Computed values

| formula | space group | functional | C11 [GPa] | C12 [GPa] | C13 [GPa] | C22 [GPa] | C23 [GPa] | C33 [GPa] |
|---|---|---|---|---|---|---|---|---|
| CaLa5Ir4 | C2/m | r2SCAN meta-GGA | 103 | 74.9 | 52.3 | 94.3 | 39.0 | 135 |